Calculated properties

Crystal & Space group & Case & Method & Remark & Result \\
\hline
trigonal FMnSe & #156 & 2D sheet, 3 layers & DFT (r2SCAN) & doubtful & work function 5.60 eV \\
orthorhombic B$_2$Ni$_3$Sc & #74 & $\mathrm{V_{Ni}}^{0}$ (4-fold site), 36-atom cell & SOGGA11 & - & density of states within about 0.4 eV of the Fermi level 0.529 states/eV per atom \\
cubic Ca$_8$CdSi$_4$Zn$_3$ & #221 & - & optB88-vdW & doubtful: it includes the strain energy of another functional's geometry & energy of mixing from Ca2ZnSi and Ca2CdSi in the Fm-3m structure 0.265 meV/atom \\
monoclinic MgS$_2$Te$_2$Zn$_3$ & #6 & $\mathrm{Se_{S}}$ (next to 1 Mg and 3 Zn), 1 in 8 & SCAN0 & - & calculated widest gap near the Fermi level 2.499 eV; calculated gap between filled and empty levels 2.499 eV \\